Calculated properties

compound & case & functional & remark & estimated kinetic energy of outward center-of-mass motion of escaped BrAl for a recoil of 3.346 eV [eV] & estimated kinetic energy of outward center-of-mass motion of escaped BrAl for a recoil of 4.311 eV [eV] & estimated kinetic energy of outward center-of-mass motion of escaped BrAl for a recoil of 4.959 eV [eV] \\
\hline
initially bare Al(110), then modified (added Br: 2.2 per nm²) & recoil ejection of Br from the surface, kick along the outward normal to the Br atom, which has 1 Br-Al bond to the surface and is outermost, 0.90 nm² cell at 0 K & r²SCAN molecular dynamics & not checked against measurements & 0.02 & 0.61 & 0.97 \\